Simulation summary

- SnHg3Se4 (space group I4/mmm): GGA-PBEsol energy of formation -0.22 eV/atom
- Sn3Ge3STe5 (space group Cm): AM05 (remark: doubtful: it includes the strain energy of another functional's geometry) energy of formation -0.16 eV/atom